## Sc4RuCu2Ga in R-3m
PBEsol+DMFT results
largest lasting moment of a d shell in the paramagnet: 0.062 μB
largest instantaneous moment of a d shell: 1.434 μB
mass enhancement of the quasiparticles: 1.012

## tetragonal CoSi2 in No. 140
HSE06 results
density of states within about 0.4 eV of the Fermi level: 0.237 states/eV per atom

## Ta5V5Cu2 in Pmmm, 1 + 1 superlattice
HSE06 results
volume: 15.2 Å³/atom

## BaLiCuO2 in Imma, 1 + 1 superlattice
MACE-MPA-0 (machine-learned potential) results
shear modulus (Hill average): 21.54 GPa
Young's modulus (Hill average): 57.96 GPa
highest zone-centre vibration of the computed cell: 687.9 cm⁻¹
Poisson's ratio (Hill average): 0.346
longitudinal speed of sound in a polycrystal: 4.341 km/s
transverse speed of sound in a polycrystal: 2.108 km/s